DFT results

Na2Li2IrO4 (C2/m) was studied in TASK, where its net magnetic moment μ equals 0.1 μB per atom.

C15 PuAl2 was studied in DFT-r2SCAN (remark: not the ground state), where its net magnetic moment μ equals 1.9 μB per atom.

monoclinic MnCoPdAu6 (Cm) was studied in DFT-r2SCAN, where its net magnetic moment μ equals 0.7 μB per atom.

Within DFT-r2SCAN, tetragonal VNbMoMn (P4_2/mmc) (fixed VWMoMn cell) (remark: doubtful) is found to have a net magnetic moment μ of 0.1 μB per atom.

Within LDA (VWN), cubic NiW (Pm-3m) (fixed NiMn cell) is found to have a net magnetic moment μ of 0.0 μB per atom.

Within DFT-r2SCAN, SrYMg4Co2 (Amm2) (on the lattice of SrYMg4Pt2) is found to have a net magnetic moment μ of 0.3 μB per atom.

Within OFR2, Fe2Pd7 (P-31m) is found to have a net magnetic moment μ of 1.0 μB per atom.

orthorhombic MgMn2SeTe2 (Immm) was studied in DFT-HSE06 (remark: not the ground state), where its net magnetic moment μ equals 1.7 μB per atom.

orthorhombic BaMn3O4 (Cmmm) was studied in DFT-r2SCAN (remark: doubtful), where its net magnetic moment μ equals 1.4 μB per atom.

rhombohedral BiVO3 (R3c) (fixed BiNiO3 cell) was studied in vdW-DF-C09, where its net magnetic moment μ equals 0.4 μB per atom.

Within r2SCAN-L, Fe3B2 (P4/mbm) (at 6 GPa) is found to have a net magnetic moment μ of 1.2 μB per atom.

UNTe (P4/nmm) was studied in rVV10, where its net magnetic moment μ equals 0.3 μB per atom.

trigonal TaNb2MoCo8 (P3m1) (at 10 GPa) was studied in HISS (remark: doubtful: the cell isn't fully relaxed), where its net magnetic moment μ equals 1.6 μB per atom.

Within r2SCAN+D3(BJ), monoclinic C12H24MnN6O2S4 (P2_1/c) is found to have a net magnetic moment μ of 0.1 μB per atom.

hexagonal Hf3RhMn2Al3 (P-62m) was studied in r2SCAN+rVV10, where its net magnetic moment μ equals 0.5 μB per atom.

Within HSE12s, rhombohedral Sc4PtCo2Ga (R-3m) is found to have a net magnetic moment μ of 0.3 μB per atom.

rhombohedral SbFeO3 (R3c) was studied in DFT-r2SCAN (remark: not the ground state), where its net magnetic moment μ equals 1.0 μB per atom.

rhombohedral AgNi2IO6 (R3) (ε_biax = -2% in the (0001) plane) was studied in DFT-r2SCAN (remark: not the ground state), where its net magnetic moment μ equals 0.4 μB per atom.

Within SOGGA, Nd2Co2Al (Immm) (at 5 GPa) (remark: doubtful) is found to have a net magnetic moment μ of 1.2 μB per atom.

monoclinic Mg2V3O8 (C2/m) was studied in DFT-r2SCAN, where its net magnetic moment μ equals 0.1 μB per atom.

Pd4Ni4Pt (I4/mmm) was studied in EV93, where its net magnetic moment μ equals 0.5 μB per atom.

Rh4Co4Hg4Al3Ga (P-43m) (at 3 GPa) was studied in DFT-PBEsol, where its net magnetic moment μ equals 0.0 μB per atom.

Within DFT-PBEsol, BaCrF6 (Fm-3m) (spins parallel) is found to have a net magnetic moment μ of 0.2 μB per atom.

cubic MgErNi4 (F-43m) was studied in DFT-r2SCAN, where its net magnetic moment μ equals 0.6 μB per atom.

Within optB88-vdW, tetragonal RhCo2Pt2Al5 (P4/mmm) is found to have a net magnetic moment μ of 0.1 μB per atom.

trigonal VSn4Te10 (P-3m1) was studied in TASK, where its net magnetic moment μ equals 0.1 μB per atom.

TaCo (Pm-3m) was studied in MS2 (remark: not the ground state), where its net magnetic moment μ equals 0.9 μB per atom.

Within DFT (LDA), tetragonal CuCoC4N4Se4 (I-4) is found to have a net magnetic moment μ of 0.3 μB per atom.

cubic CoPtAs (F-43m) (fixed CoNiAs cell) was studied in DFT-r2SCAN, where its net magnetic moment μ equals 0.1 μB per atom.

Within LDA+SOC, tetragonal Ti3NbRu3Co (P4mm) is found to have a net magnetic moment μ of 0.1 μB per atom.

Mn2V2Se3S3 (Pm) (on the lattice of Co2V2Se3S3) was studied in DFT-PBEsol, where its net magnetic moment μ equals 0.5 μB per atom.

FeNi3S4 (P-43m) was studied in DFT-r2SCAN, where its net magnetic moment μ equals 0.0 μB per atom.